According to B3LYP-D4/C-PCM with 12 explicit outer waters, [Y(C10H12N2O8)(H2O)2]- (solvent: water) (dodecahedral, singlet, ligand bound by 2 amine N and 4 carboxyl O; ligand, in any protonation state: ethylenediaminetetraacetate) has an average bond distance between Y and the carboxyl O of the ligand of 2.320 angstrom, an average Y–N(amino) bond distance of 2.621 angstrom, a mean Y–O(aqua) distance of 2.417 angstrom, a nHB donated to outer-shell waters of 4 and a number of H-bonds accepted by the solute from the outer waters of 10.